Relaxed structures from a DFT study of Mo(CH3C(O)CC(CH3)O)(acac) adsorbed on Mo(110) precovered with 11.4 O per nm²

They can include metastable forms and reference structures, such as a clean host or a free molecule. Learned potentials proposed many of the starting structures, and made any amorphous part.

A slab (C10H13Mo101O24), relaxed in rev-vdW-DF2 with the first 50 atoms held:
148
Lattice="13.6343 0 0 -4.5448 12.8545 0 0 0 25" pbc="T T F"
Mo 0 0 6
Mo 2.727 0 6
Mo 5.454 0 6
Mo 8.181 0 6
Mo 10.907 0 6
Mo -0.909 2.571 6
Mo 1.818 2.571 6
Mo 4.545 2.571 6
Mo 7.272 2.571 6
Mo 9.998 2.571 6
Mo -1.818 5.142 6
Mo 0.909 5.142 6
Mo 3.636 5.142 6
Mo 6.363 5.142 6
Mo 9.089 5.142 6
Mo -2.727 7.713 6
Mo 0 7.713 6
Mo 2.727 7.713 6
Mo 5.454 7.713 6
Mo 8.181 7.713 6
Mo -3.636 10.284 6
Mo -0.909 10.284 6
Mo 1.818 10.284 6
Mo 4.545 10.284 6
Mo 7.272 10.284 6
Mo 0.909 1.286 8.226
Mo 3.636 1.286 8.226
Mo 6.363 1.286 8.226
Mo 9.089 1.286 8.226
Mo 11.816 1.286 8.226
Mo 0 3.856 8.226
Mo 2.727 3.856 8.226
Mo 5.454 3.856 8.226
Mo 8.181 3.856 8.226
Mo 10.907 3.856 8.226
Mo -0.909 6.427 8.226
Mo 1.818 6.427 8.226
Mo 4.545 6.427 8.226
Mo 7.272 6.427 8.226
Mo 9.999 6.427 8.226
Mo -1.818 8.998 8.226
Mo 0.909 8.998 8.226
Mo 3.636 8.998 8.226
Mo 6.363 8.998 8.226
Mo 9.089 8.998 8.226
Mo -2.727 11.569 8.226
Mo 0 11.569 8.226
Mo 2.727 11.569 8.226
Mo 5.454 11.569 8.226
Mo 8.181 11.569 8.226
Mo 10.91 0.015 10.444
Mo 1.845 2.512 10.394
Mo 0.935 5.08 10.423
Mo 0.022 7.643 10.439
Mo -2.702 7.682 10.442
Mo 2.746 7.669 10.427
Mo -3.619 10.247 10.426
Mo -0.887 10.204 10.442
Mo -1.796 12.763 10.428
Mo 9.098 12.813 10.447
Mo 8.153 0.038 10.506
Mo -0.88 2.531 10.455
Mo 4.569 2.518 10.47
Mo 7.249 2.609 10.513
Mo 10.029 2.583 10.477
Mo -1.798 5.105 10.46
Mo 3.674 5.112 10.473
Mo 6.347 5.177 10.509
Mo 9.114 5.151 10.47
Mo 8.191 7.729 10.452
Mo 5.429 7.758 10.467
Mo 1.843 10.239 10.475
Mo 4.508 10.324 10.451
Mo 7.261 10.302 10.457
Mo 0.944 12.802 10.457
Mo 3.755 0.94 12.592
Mo 1.073 1.275 12.589
Mo 2.855 3.526 12.603
Mo 1.93 6.109 12.602
Mo 1.01 8.653 12.637
Mo 9.163 8.932 12.606
Mo 6.396 9.142 12.628
Mo 0.075 11.236 12.634
Mo 5.549 11.7 12.642
Mo 9.191 1.431 12.689
Mo 0.092 3.764 12.673
Mo 8.29 4.001 12.705
Mo -0.813 6.298 12.684
Mo 10.105 6.391 12.708
Mo 7.347 6.566 12.674
Mo -1.767 8.89 12.705
Mo -2.682 11.491 12.721
Mo 8.325 11.534 12.697
Mo 11.975 1.206 12.793
Mo 11.083 3.789 12.766
Mo 4.449 6.921 12.836
Mo 3.56 9.492 12.812
Mo 6.265 1.796 12.915
Mo 5.338 4.351 12.938
Mo 2.583 12.072 12.943
O 5.327 0.07 13.697
O 4.436 2.6 13.685
O 3.52 5.164 13.701
O 2.787 7.808 13.654
O 1.666 10.347 13.7
O 7.695 8.239 13.831
O 6.816 10.684 13.838
O 10.463 0.461 13.884
O 9.605 3.05 13.916
O 0.541 5.374 13.861
O 11.393 5.428 13.92
O 8.641 5.63 13.899
O 5.856 6.048 13.929
O -0.419 7.921 13.883
O 10.414 8.066 13.891
O -1.365 10.48 13.897
O 4.073 11.082 13.886
O 7.713 0.861 13.963
O 1.356 2.841 13.966
O 6.808 3.436 13.974
C 1.772 0.057 14.293
C -4.003 12.08 14.544
O 8.396 12.843 14.454
Mo -0.368 2.152 14.914
C 2.149 0.694 15.537
H 8.679 10.531 15.709
H -3.171 10.541 15.797
C 9.567 11.177 15.759
H 4.138 1.344 15.851
O -0.427 3.902 15.854
O 11.665 1.789 16.014
H -1.08 6.557 16.045
H -0.625 12.444 16.027
O 1.237 1.399 16.089
C 3.456 0.562 16.234
H 8.962 1.668 16.175
C -1.336 4.509 16.552
C 10.826 2.55 16.655
H -4.133 11.774 16.685
C 11.096 3.893 16.918
C -1.008 5.915 16.938
C 9.56 1.881 17.077
H 3.326 0.728 17.311
H 0.031 5.972 17.292
H 9.786 0.914 17.549
H 10.355 4.479 17.458
H -1.692 6.293 17.707
H 8.974 2.509 17.758

A slab (C10H13Mo101O24), relaxed in rev-vdW-DF2 with the first 50 atoms held:
148
Lattice="13.6343 0 0 -4.5448 12.8545 0 0 0 25" pbc="T T F"
Mo 0 0 6
Mo 2.727 0 6
Mo 5.454 0 6
Mo 8.181 0 6
Mo 10.907 0 6
Mo -0.909 2.571 6
Mo 1.818 2.571 6
Mo 4.545 2.571 6
Mo 7.272 2.571 6
Mo 9.998 2.571 6
Mo -1.818 5.142 6
Mo 0.909 5.142 6
Mo 3.636 5.142 6
Mo 6.363 5.142 6
Mo 9.089 5.142 6
Mo -2.727 7.713 6
Mo 0 7.713 6
Mo 2.727 7.713 6
Mo 5.454 7.713 6
Mo 8.181 7.713 6
Mo -3.636 10.284 6
Mo -0.909 10.284 6
Mo 1.818 10.284 6
Mo 4.545 10.284 6
Mo 7.272 10.284 6
Mo 0.909 1.286 8.226
Mo 3.636 1.286 8.226
Mo 6.363 1.286 8.226
Mo 9.089 1.286 8.226
Mo 11.816 1.286 8.226
Mo 0 3.856 8.226
Mo 2.727 3.856 8.226
Mo 5.454 3.856 8.226
Mo 8.181 3.856 8.226
Mo 10.907 3.856 8.226
Mo -0.909 6.427 8.226
Mo 1.818 6.427 8.226
Mo 4.545 6.427 8.226
Mo 7.272 6.427 8.226
Mo 9.999 6.427 8.226
Mo -1.818 8.998 8.226
Mo 0.909 8.998 8.226
Mo 3.636 8.998 8.226
Mo 6.363 8.998 8.226
Mo 9.089 8.998 8.226
Mo -2.727 11.569 8.226
Mo 0 11.569 8.226
Mo 2.727 11.569 8.226
Mo 5.454 11.569 8.226
Mo 8.181 11.569 8.226
Mo 1.846 2.514 10.395
Mo 0.929 5.082 10.416
Mo 0.019 7.641 10.434
Mo -2.705 7.681 10.435
Mo 8.195 7.729 10.432
Mo -0.887 10.204 10.442
Mo 10.008 10.25 10.432
Mo 7.255 10.313 10.416
Mo -4.531 12.824 10.438
Mo -1.798 12.765 10.422
Mo 8.161 0.032 10.509
Mo 10.912 0.008 10.454
Mo -0.884 2.535 10.451
Mo 4.57 2.521 10.468
Mo 7.257 2.606 10.512
Mo 10.032 2.579 10.475
Mo -1.805 5.108 10.461
Mo 3.665 5.106 10.461
Mo 9.117 5.148 10.469
Mo 6.35 5.184 10.514
Mo 2.758 7.675 10.459
Mo 5.428 7.745 10.465
Mo 1.848 10.236 10.476
Mo 4.516 10.31 10.513
Mo 0.944 12.804 10.452
Mo 9.153 8.974 12.532
Mo 3.759 0.942 12.591
Mo 1.07 1.287 12.585
Mo 2.848 3.532 12.597
Mo 1.91 6.112 12.593
Mo 7.319 6.551 12.627
Mo 0.984 8.661 12.621
Mo 6.475 9.085 12.638
Mo 0.085 11.24 12.629
Mo 9.197 1.427 12.691
Mo 0.08 3.771 12.671
Mo 8.297 3.979 12.692
Mo -0.839 6.308 12.688
Mo 10.057 6.427 12.709
Mo -1.771 8.907 12.705
Mo -2.666 11.514 12.715
Mo 8.32 11.525 12.689
Mo 5.565 11.697 12.675
Mo 11.978 1.214 12.782
Mo 11.077 3.808 12.767
Mo 6.268 1.796 12.907
Mo 5.33 4.343 12.941
Mo 4.407 6.924 12.913
Mo 2.606 12.088 12.93
Mo 3.493 9.518 12.951
O 5.333 0.07 13.691
O 4.433 2.6 13.683
O 3.53 5.196 13.698
O 2.628 7.778 13.698
O 1.701 10.351 13.706
O 6.889 10.636 13.849
O 10.474 0.458 13.887
O 9.601 3.046 13.915
O 0.513 5.375 13.857
O 11.357 5.451 13.917
O 8.59 5.655 13.874
O 5.895 6.034 13.924
O -0.451 7.932 13.888
O 10.336 8.123 13.869
O 5.016 8.559 13.903
O -1.361 10.496 13.897
O 7.72 0.875 13.967
O 1.353 2.855 13.961
O 6.809 3.436 13.96
O 4.076 11.15 13.95
C 1.79 0.081 14.284
O 8.413 12.85 14.433
C -3.982 12.093 14.528
Mo -0.371 2.161 14.906
C 2.153 0.716 15.533
H 8.701 10.554 15.705
C 9.589 11.199 15.75
H 4.144 1.358 15.845
H -3.147 10.565 15.792
O -0.445 3.905 15.855
O 11.67 1.772 16.013
H -1.015 6.538 16.041
H -0.627 12.463 16.039
O 1.236 1.415 16.085
C 3.457 0.585 16.236
H 8.956 1.646 16.173
C -1.363 4.502 16.55
C 10.822 2.525 16.652
H -4.114 11.801 16.672
C 11.076 3.871 16.913
C -1.046 5.908 16.945
C 9.563 1.841 17.073
H 3.326 0.761 17.311
H -0.045 5.949 17.398
H 9.797 0.865 17.521
H 10.327 4.447 17.453
H -1.79 6.309 17.642
H 8.982 2.452 17.773

A slab (C10H13Mo101O24), relaxed in rev-vdW-DF2 with the first 50 atoms held:
148
Lattice="13.6343 0 0 -4.5448 12.8545 0 0 0 25" pbc="T T F"
Mo 0 0 6
Mo 2.727 0 6
Mo 5.454 0 6
Mo 8.181 0 6
Mo 10.907 0 6
Mo -0.909 2.571 6
Mo 1.818 2.571 6
Mo 4.545 2.571 6
Mo 7.272 2.571 6
Mo 9.998 2.571 6
Mo -1.818 5.142 6
Mo 0.909 5.142 6
Mo 3.636 5.142 6
Mo 6.363 5.142 6
Mo 9.089 5.142 6
Mo -2.727 7.713 6
Mo 0 7.713 6
Mo 2.727 7.713 6
Mo 5.454 7.713 6
Mo 8.181 7.713 6
Mo -3.636 10.284 6
Mo -0.909 10.284 6
Mo 1.818 10.284 6
Mo 4.545 10.284 6
Mo 7.272 10.284 6
Mo 0.909 1.286 8.226
Mo 3.636 1.286 8.226
Mo 6.363 1.286 8.226
Mo 9.089 1.286 8.226
Mo 11.816 1.286 8.226
Mo 0 3.856 8.226
Mo 2.727 3.856 8.226
Mo 5.454 3.856 8.226
Mo 8.181 3.856 8.226
Mo 10.907 3.856 8.226
Mo -0.909 6.427 8.226
Mo 1.818 6.427 8.226
Mo 4.545 6.427 8.226
Mo 7.272 6.427 8.226
Mo 9.999 6.427 8.226
Mo -1.818 8.998 8.226
Mo 0.909 8.998 8.226
Mo 3.636 8.998 8.226
Mo 6.363 8.998 8.226
Mo 9.089 8.998 8.226
Mo -2.727 11.569 8.226
Mo 0 11.569 8.226
Mo 2.727 11.569 8.226
Mo 5.454 11.569 8.226
Mo 8.181 11.569 8.226
Mo 10.913 0.009 10.45
Mo 1.846 2.515 10.399
Mo 4.557 2.513 10.436
Mo 0.932 5.076 10.416
Mo 0.019 7.638 10.431
Mo -2.709 7.678 10.444
Mo -0.887 10.207 10.438
Mo -3.618 10.256 10.422
Mo 7.262 10.313 10.439
Mo -4.53 12.819 10.442
Mo -1.79 12.765 10.437
Mo 8.157 0.035 10.509
Mo -0.879 2.528 10.45
Mo 7.253 2.619 10.478
Mo 10.03 2.576 10.47
Mo -1.803 5.096 10.463
Mo 3.668 5.099 10.463
Mo 9.11 5.143 10.487
Mo 6.345 5.186 10.459
Mo 2.761 7.67 10.466
Mo 5.425 7.742 10.495
Mo 8.189 7.74 10.453
Mo 1.843 10.239 10.475
Mo 4.509 10.314 10.502
Mo 0.95 12.816 10.47
Mo 3.758 0.947 12.612
Mo 1.082 1.284 12.583
Mo 2.889 3.526 12.608
Mo 1.923 6.1 12.59
Mo 0.976 8.653 12.619
Mo 9.159 8.933 12.61
Mo 0.074 11.231 12.637
Mo 9.185 1.444 12.677
Mo 0.096 3.76 12.672
Mo 8.261 3.993 12.655
Mo -0.822 6.295 12.686
Mo 10.115 6.397 12.713
Mo 7.362 6.548 12.669
Mo -1.781 8.89 12.708
Mo 6.424 9.143 12.673
Mo -2.677 11.491 12.715
Mo 8.31 11.514 12.695
Mo 5.533 11.703 12.672
Mo 11.969 1.212 12.779
Mo 6.279 1.784 12.812
Mo 11.094 3.783 12.764
Mo 5.402 4.33 12.81
Mo 3.489 9.504 12.948
Mo 2.59 12.078 12.94
Mo 4.407 6.911 12.952
O 5.319 0.04 13.699
O 4.577 2.637 13.662
O 3.5 5.196 13.695
O 2.612 7.771 13.699
O 1.696 10.337 13.706
O 10.459 0.482 13.884
O 7.683 0.919 13.932
O 9.563 3.072 13.886
O 0.528 5.366 13.854
O 11.388 5.422 13.925
O 8.63 5.566 13.871
O 5.899 5.924 13.903
O -0.443 7.913 13.888
O 10.409 8.056 13.9
O 7.738 8.205 13.854
O 4.962 8.559 13.944
O -1.366 10.48 13.9
O 6.844 10.729 13.87
O 1.382 2.854 13.955
O 4.055 11.155 13.957
C 1.804 0.076 14.276
O 12.97 0.013 14.427
C -3.977 12.097 14.524
Mo -0.351 2.166 14.899
C 2.167 0.706 15.529
H 8.699 10.561 15.7
C 9.585 11.209 15.75
H 4.173 1.308 15.846
H -3.152 10.575 15.801
O -0.403 3.907 15.861
O 11.69 1.783 16.008
H -1.016 6.55 16.044
O 1.255 1.413 16.077
H -0.639 12.422 16.054
C 3.466 0.556 16.241
H 9.01 1.607 16.186
C -1.318 4.509 16.554
C 10.852 2.542 16.654
H -4.125 11.815 16.669
C 11.115 3.886 16.915
C -0.997 5.915 16.944
C 9.595 1.863 17.085
H 3.333 0.745 17.314
H 0.025 5.964 17.349
H 10.372 4.467 17.458
H 9.835 0.915 17.59
H 8.992 2.499 17.743
H -1.712 6.305 17.677

A slab (C10H13Mo101O24), relaxed in rev-vdW-DF2 with the first 50 atoms held:
148
Lattice="13.6343 0 0 -4.5448 12.8545 0 0 0 25" pbc="T T F"
Mo 0 0 6
Mo 2.727 0 6
Mo 5.454 0 6
Mo 8.181 0 6
Mo 10.907 0 6
Mo -0.909 2.571 6
Mo 1.818 2.571 6
Mo 4.545 2.571 6
Mo 7.272 2.571 6
Mo 9.998 2.571 6
Mo -1.818 5.142 6
Mo 0.909 5.142 6
Mo 3.636 5.142 6
Mo 6.363 5.142 6
Mo 9.089 5.142 6
Mo -2.727 7.713 6
Mo 0 7.713 6
Mo 2.727 7.713 6
Mo 5.454 7.713 6
Mo 8.181 7.713 6
Mo -3.636 10.284 6
Mo -0.909 10.284 6
Mo 1.818 10.284 6
Mo 4.545 10.284 6
Mo 7.272 10.284 6
Mo 0.909 1.286 8.226
Mo 3.636 1.286 8.226
Mo 6.363 1.286 8.226
Mo 9.089 1.286 8.226
Mo 11.816 1.286 8.226
Mo 0 3.856 8.226
Mo 2.727 3.856 8.226
Mo 5.454 3.856 8.226
Mo 8.181 3.856 8.226
Mo 10.907 3.856 8.226
Mo -0.909 6.427 8.226
Mo 1.818 6.427 8.226
Mo 4.545 6.427 8.226
Mo 7.272 6.427 8.226
Mo 9.999 6.427 8.226
Mo -1.818 8.998 8.226
Mo 0.909 8.998 8.226
Mo 3.636 8.998 8.226
Mo 6.363 8.998 8.226
Mo 9.089 8.998 8.226
Mo -2.727 11.569 8.226
Mo 0 11.569 8.226
Mo 2.727 11.569 8.226
Mo 5.454 11.569 8.226
Mo 8.181 11.569 8.226
Mo 10.912 0.024 10.437
Mo -0.869 2.535 10.444
Mo 1.837 2.484 10.433
Mo 4.576 2.517 10.433
Mo 10.01 2.6 10.445
Mo 0.924 5.07 10.415
Mo 0.028 7.635 10.428
Mo -2.7 7.683 10.443
Mo -0.865 10.2 10.419
Mo -3.61 10.253 10.418
Mo 0.946 12.816 10.447
Mo 8.155 0.036 10.491
Mo 7.242 2.617 10.499
Mo -1.787 5.102 10.463
Mo 3.664 5.089 10.452
Mo 6.35 5.19 10.499
Mo 9.114 5.165 10.461
Mo 2.769 7.671 10.45
Mo 8.193 7.747 10.459
Mo 5.43 7.753 10.5
Mo 1.845 10.239 10.469
Mo 4.52 10.319 10.492
Mo 7.282 10.321 10.461
Mo -4.524 12.814 10.461
Mo -1.793 12.766 10.455
Mo 2.847 3.559 12.537
Mo 3.666 1.006 12.647
Mo 11.875 1.251 12.636
Mo 1.921 6.109 12.569
Mo 0.998 8.661 12.596
Mo 9.172 8.963 12.635
Mo 0.064 11.281 12.622
Mo -2.638 11.398 12.614
Mo 9.167 1.466 12.66
Mo 11.099 3.793 12.747
Mo 8.287 4.026 12.684
Mo -0.794 6.287 12.686
Mo 10.123 6.392 12.698
Mo 7.366 6.585 12.69
Mo -1.765 8.857 12.707
Mo 6.434 9.175 12.694
Mo 8.324 11.516 12.723
Mo 5.535 11.709 12.661
Mo 0.964 1.099 12.758
Mo 0.149 3.682 12.787
Mo 6.237 1.842 12.936
Mo 5.368 4.419 12.907
Mo 3.491 9.541 12.934
Mo 2.581 12.129 12.929
Mo 4.416 6.968 12.952
O 5.332 0.1 13.69
O 4.451 2.704 13.651
O 3.535 5.207 13.656
O 2.618 7.794 13.686
O 1.689 10.378 13.67
O 10.436 0.49 13.842
O 9.588 3.086 13.883
O 0.568 5.338 13.872
O 11.416 5.426 13.903
O 8.662 5.641 13.895
O -0.408 7.907 13.882
O 10.425 8.041 13.897
O 7.752 8.242 13.872
O -1.31 10.446 13.856
O 6.867 10.791 13.891
O 4.047 11.199 13.935
O 7.692 0.916 13.953
O 6.81 3.482 13.966
O 5.887 6.046 13.969
O 4.961 8.618 13.957
O 13.084 0.444 14.05
C 2.435 0.74 14.455
C -2.807 12.407 14.479
Mo -0.439 2.384 14.882
C 2.452 1.587 15.631
H 9.231 11.415 15.57
C -3.368 11.756 15.711
O 11.427 2.058 15.77
O 1.408 2.247 15.915
H -2.759 10.858 15.912
O -0.501 4.048 15.979
H 9.008 1.43 16.07
H 4.314 2.464 16.053
H -0.951 6.717 16.052
C 10.587 2.836 16.385
H 4.21 0.763 16.525
C 3.647 1.707 16.504
C -1.476 4.714 16.517
H -3.336 12.406 16.602
C 10.889 4.16 16.708
C 9.301 2.194 16.8
H 8.506 2.945 16.897
C -1.139 6.103 16.949
H 10.121 4.77 17.181
H 3.365 2.038 17.511
H -0.207 6.096 17.534
H -1.949 6.557 17.531
H 9.438 1.703 17.777

A slab (C10H13Mo101O24), relaxed in rev-vdW-DF2 with the first 50 atoms held:
148
Lattice="13.6343 0 0 -4.5448 12.8545 0 0 0 25" pbc="T T F"
Mo 0 0 6
Mo 2.727 0 6
Mo 5.454 0 6
Mo 8.181 0 6
Mo 10.907 0 6
Mo -0.909 2.571 6
Mo 1.818 2.571 6
Mo 4.545 2.571 6
Mo 7.272 2.571 6
Mo 9.998 2.571 6
Mo -1.818 5.142 6
Mo 0.909 5.142 6
Mo 3.636 5.142 6
Mo 6.363 5.142 6
Mo 9.089 5.142 6
Mo -2.727 7.713 6
Mo 0 7.713 6
Mo 2.727 7.713 6
Mo 5.454 7.713 6
Mo 8.181 7.713 6
Mo -3.636 10.284 6
Mo -0.909 10.284 6
Mo 1.818 10.284 6
Mo 4.545 10.284 6
Mo 7.272 10.284 6
Mo 0.909 1.286 8.226
Mo 3.636 1.286 8.226
Mo 6.363 1.286 8.226
Mo 9.089 1.286 8.226
Mo 11.816 1.286 8.226
Mo 0 3.856 8.226
Mo 2.727 3.856 8.226
Mo 5.454 3.856 8.226
Mo 8.181 3.856 8.226
Mo 10.907 3.856 8.226
Mo -0.909 6.427 8.226
Mo 1.818 6.427 8.226
Mo 4.545 6.427 8.226
Mo 7.272 6.427 8.226
Mo 9.999 6.427 8.226
Mo -1.818 8.998 8.226
Mo 0.909 8.998 8.226
Mo 3.636 8.998 8.226
Mo 6.363 8.998 8.226
Mo 9.089 8.998 8.226
Mo -2.727 11.569 8.226
Mo 0 11.569 8.226
Mo 2.727 11.569 8.226
Mo 5.454 11.569 8.226
Mo 8.181 11.569 8.226
Mo 5.473 0.003 10.434
Mo 10.929 0.003 10.425
Mo 1.791 2.558 10.382
Mo 12.703 2.554 10.397
Mo 11.787 5.106 10.393
Mo 0.895 5.167 10.428
Mo 0.009 7.736 10.43
Mo 5.473 7.745 10.438
Mo 8.216 7.729 10.431
Mo 10.908 7.686 10.442
Mo 9.092 12.827 10.421
Mo 7.27 2.535 10.466
Mo 9.983 2.548 10.457
Mo 4.53 2.599 10.471
Mo 3.597 5.119 10.485
Mo 6.304 5.14 10.506
Mo 9.049 5.168 10.475
Mo 2.717 7.714 10.493
Mo -3.555 10.311 10.495
Mo -0.865 10.302 10.46
Mo 1.867 10.282 10.495
Mo 4.537 10.266 10.457
Mo 7.342 10.297 10.463
Mo 3.662 12.826 10.507
Mo -1.845 12.853 10.45
Mo 0.874 1.274 12.582
Mo 3.552 1.306 12.616
Mo -0.121 3.745 12.616
Mo 2.447 3.806 12.624
Mo 8.201 3.8 12.61
Mo 10.861 3.799 12.636
Mo -1.127 6.212 12.569
Mo 1.545 6.505 12.618
Mo -1.674 8.757 12.637
Mo 6.636 9.067 12.629
Mo 5.562 11.494 12.587
Mo 0.068 11.679 12.593
Mo 6.372 1.297 12.71
Mo 11.819 1.257 12.676
Mo 3.702 8.878 12.673
Mo 9.356 9.151 12.7
Mo 9.212 1.224 12.816
Mo 4.271 6.09 12.839
Mo 6.981 6.285 12.762
Mo 8.282 11.632 12.827
Mo 1.011 9.171 12.863
Mo 2.727 11.649 12.926
Mo 5.292 3.687 12.986
Mo 9.678 6.511 12.981
O 5.294 7.675 13.331
O 8.086 7.772 13.565
O 0.01 7.52 13.678
O 2.188 2.177 13.825
O 1.083 4.88 13.777
O 11.13 5.466 13.823
O -0.738 10.136 13.767
O 7.733 0.537 13.949
O 4.87 1.919 13.942
O 12.307 2.894 13.873
O 6.899 2.992 13.855
O 9.475 2.963 13.864
O 8.358 5.37 13.9
O 10.562 8.037 13.925
O -1.154 12.55 13.92
O -3.741 12.633 13.85
O 3.711 4.507 13.957
O 5.819 5.383 13.999
O 9.229 10.386 14.217
Mo -2.503 11.151 14.234
O 10.697 0.99 14.409
C 6.694 11.564 14.539
Mo 4.777 10.353 14.68
O 6.501 9.247 14.82
C 11.568 0.053 14.856
O 3.57 8.661 14.902
O 3.078 11.245 15.097
C 1.758 10.954 15.156
C 2.306 8.508 15.306
C 1.392 9.55 15.288
H 2.513 6.359 15.415
C 6.784 10.443 15.422
H 5.717 0.134 15.653
H 12.908 1.494 15.728
H 0.4 9.341 15.691
C 2.004 7.187 15.931
O -2.381 10.835 15.891
C 12.466 0.519 15.967
H 0.926 6.991 15.969
H -0.09 11.756 15.961
C 0.985 11.957 15.974
H 8.721 12.652 16.17
C 7.231 10.374 16.847
H 11.86 0.655 16.88
H 8.332 10.298 16.876
H 2.401 7.206 16.962
H 1.334 11.855 17.019
H 6.818 9.473 17.32
H 6.93 11.259 17.42

A slab (Mo100O20), relaxed in rev-vdW-DF2 with the first 50 atoms held:
120
Lattice="13.6343 0 0 -4.5448 12.8545 0 0 0 25" pbc="T T F"
Mo 0 0 6
Mo 2.727 0 6
Mo 5.454 0 6
Mo 8.181 0 6
Mo 10.907 0 6
Mo -0.909 2.571 6
Mo 1.818 2.571 6
Mo 4.545 2.571 6
Mo 7.272 2.571 6
Mo 9.998 2.571 6
Mo -1.818 5.142 6
Mo 0.909 5.142 6
Mo 3.636 5.142 6
Mo 6.363 5.142 6
Mo 9.089 5.142 6
Mo -2.727 7.713 6
Mo 0 7.713 6
Mo 2.727 7.713 6
Mo 5.454 7.713 6
Mo 8.181 7.713 6
Mo -3.636 10.284 6
Mo -0.909 10.284 6
Mo 1.818 10.284 6
Mo 4.545 10.284 6
Mo 7.272 10.284 6
Mo 0.909 1.286 8.226
Mo 3.636 1.286 8.226
Mo 6.363 1.286 8.226
Mo 9.089 1.286 8.226
Mo 11.816 1.286 8.226
Mo 0 3.856 8.226
Mo 2.727 3.856 8.226
Mo 5.454 3.856 8.226
Mo 8.181 3.856 8.226
Mo 10.907 3.856 8.226
Mo -0.909 6.427 8.226
Mo 1.818 6.427 8.226
Mo 4.545 6.427 8.226
Mo 7.272 6.427 8.226
Mo 9.999 6.427 8.226
Mo -1.818 8.998 8.226
Mo 0.909 8.998 8.226
Mo 3.636 8.998 8.226
Mo 6.363 8.998 8.226
Mo 9.089 8.998 8.226
Mo -2.727 11.569 8.226
Mo 0 11.569 8.226
Mo 2.727 11.569 8.226
Mo 5.454 11.569 8.226
Mo 8.181 11.569 8.226
Mo -0.874 2.532 10.429
Mo 1.835 2.485 10.434
Mo 0.027 7.637 10.447
Mo 2.743 7.663 10.435
Mo -0.86 10.194 10.43
Mo -3.604 10.254 10.447
Mo -4.528 12.815 10.403
Mo -1.797 12.755 10.43
Mo 8.153 0.035 10.508
Mo 10.922 0.029 10.455
Mo 4.57 2.519 10.459
Mo 7.249 2.606 10.512
Mo 10.017 2.593 10.464
Mo -1.791 5.11 10.459
Mo 0.941 5.059 10.461
Mo 3.681 5.108 10.478
Mo 6.346 5.177 10.509
Mo 9.111 5.157 10.462
Mo -2.692 7.684 10.452
Mo 8.192 7.737 10.451
Mo 5.431 7.764 10.479
Mo 1.853 10.242 10.48
Mo 4.515 10.329 10.454
Mo 7.27 10.306 10.468
Mo 0.949 12.797 10.457
Mo 3.77 0.981 12.541
Mo 11.973 1.219 12.61
Mo 2.85 3.531 12.613
Mo 1.92 6.087 12.64
Mo 0.991 8.664 12.641
Mo 9.154 8.932 12.629
Mo 0.029 11.264 12.642
Mo -2.713 11.494 12.57
Mo 8.315 11.508 12.64
Mo 0.988 1.15 12.668
Mo 9.201 1.428 12.698
Mo 0.129 3.7 12.671
Mo 11.092 3.788 12.709
Mo 8.301 4.002 12.697
Mo -0.803 6.281 12.707
Mo 10.114 6.393 12.705
Mo 7.354 6.569 12.672
Mo -1.778 8.886 12.713
Mo 6.39 9.143 12.659
Mo 5.536 11.691 12.675
Mo 4.442 6.941 12.848
Mo 3.544 9.508 12.819
Mo 6.278 1.81 12.932
Mo 5.342 4.379 12.949
Mo 2.577 12.085 12.947
O 2.773 7.813 13.645
O 5.317 0.097 13.667
O 4.463 2.623 13.664
O 3.531 5.174 13.712
O 1.642 10.365 13.684
O 10.593 0.49 13.838
O 6.895 10.752 13.837
O 1.446 2.677 13.865
O 9.637 3.045 13.88
O 0.511 5.283 13.885
O 11.413 5.393 13.892
O 8.648 5.629 13.885
O 5.856 6.071 13.926
O -0.424 7.925 13.884
O 10.408 8.054 13.89
O 7.68 8.239 13.85
O -1.468 10.566 13.85
O 4.062 11.097 13.902
O 7.716 0.862 13.967
O 6.818 3.451 13.962
